Computed values

hexagonal HfZnNiAl (space group No. 186) was studied in r2SCAN meta-GGA, where its density of states within about 0.2 eV of the Fermi level equals 0.328 states/eV per atom.
tetragonal BaRhCoP₂ (space group No. 119) was studied in r2SCAN meta-GGA, where its density of states within about 0.2 eV of the Fermi level equals 0.780 states/eV per atom.